Calculated properties

AlBN2 (R3m), at 2.5 GPa / LDA / direction-averaged optical dielectric constant 4.810 / polarization-averaged long-wavelength refractive index 2.193 / refractive index difference ne − no -0.008
AlN (F-43m) / PBEsol / direction-averaged optical dielectric constant 4.652 / polarization-averaged long-wavelength refractive index 2.157 / refractive index difference ne − no 0.000; vs measured: electronic permittivity 4.2 (zinc blende); AlN (P63mc): refractive index 2.15 (infrared)
rhombohedral cesium germanium bromide / PBE (remark: doubtful) / direction-averaged optical dielectric constant 4.052 / polarization-averaged long-wavelength refractive index 2.013
CuAlTi2O6 (R3), +1.2% biaxial strain in the (0001) plane / r2SCAN (remark: doubtful) / direction-averaged optical dielectric constant 8.003 / polarization-averaged long-wavelength refractive index 2.829
monoclinic SnGaScMgN4 (Pm) / PBEsol (remark: doubtful) / direction-averaged optical dielectric constant 6.372
rhombohedral GaP (gallium phosphide) (R-3m), biaxially strained by -0.5% in the (11-20) plane / PBEsol (remark: doubtful) / direction-averaged optical dielectric constant 12.57 / polarization-averaged long-wavelength refractive index 3.546; vs measured: unstrained GaP (F-43m): electronic permittivity 8.998 (single crystal, 300 K, infrared optical measurement), refractive index 3.31
calcite-type sodium nitrate, at 6 GPa / PBE / direction-averaged optical dielectric constant 2.391 / polarization-averaged long-wavelength refractive index 1.546 / refractive index difference ne − no -0.246; vs measured: NaNO3 (nitratine, R-3c) at ambient pressure: refractive index 1.5 (at 589 nm, mean refractive index); NaNO3 (nitratite, R-3c) at ambient pressure: size of the birefringence 0.251 (at 589 nm, uniaxial negative)
rhombohedral HgPbTe2 (R3m) / PBE+D3(BJ) (remark: doubtful) / direction-averaged optical dielectric constant 14.18 / polarization-averaged long-wavelength refractive index 3.765